MS2 gives Si2GeC (Ama2) (remark: doubtful: it includes the strain energy of another functional's geometry) a ΔH_mix relative to SiGe (Ama2) and SiC (Ama2) of -163.8 meV/atom.